Computed values

Calculations on trigonal MoTe<sub>3</sub>O<sub>9</sub> (space group P31c, No. 159) with DFT-PBEsol yield a D<sub>calc</sub> of 5.77 g/cm^3 and an energy relative to competing phases of 37 meV per atom.
With DFT (r2SCAN), we obtain for hexagonal CoRu<sub>3</sub> (space group P-6m2, No. 187) a D<sub>calc</sub> of 11.62 g/cm^3, an energy relative to competing phases of 108 meV per atom, a cohesive energy (E<sub>coh</sub>) of 5.80 eV per atom and a total density of states (TDOS) at E<sub>F</sub> of 0.81 per eV per atom.